PBEsol ΔSCF on r²SCAN+rVV10 geometries gives a surface Ir atom (bonded to 9 Ir, and to Cl of the adsorbate; 1.2 Å below the adsorbate-free surface's top heavy atom; one of 2 alike) beside reacted PCl3 (split into Cl2P (on Ir and O) and Cl (on Ir)) on Ir(111) with a quarter monolayer of O adsorbed at fcc hollows in a (2×2) pattern (coverage 0.98 per nm²) (remark: its lab check passed, but had no case like this; other products may be lower) a BE(Ir 4f7/2) relative to the Fermi edge with single-line experimental calibration of 60.46 eV and a binding energy offset of the iridium 4f7/2 photoemission peak from the substrate's own peak of -0.35 eV.